## Rb2TeO3 (space group P-3m1)
DFT-HSE06 results
calculated least direct gap: 4.98 eV
density: 4.01 g/cm³
energy above competing phases: 12 meV/atom

## tetragonal Rb2SnBr6 (space group P4/mnc)
DFT-PBE results
calculated least direct gap: 1.48 eV

## tetragonal Ga2TeS2 (space group I41md)
HSEsol results
calculated least direct gap: 3.11 eV
calculated band gap with spin-orbit coupling: 2.86 eV
density: 4.36 g/cm³
energy above competing phases: -20 meV/atom

## monoclinic Sr5Lu8O17 (space group C2/m)
r2SCANh results
calculated least direct gap: 4.38 eV
density: 8.24 g/cm³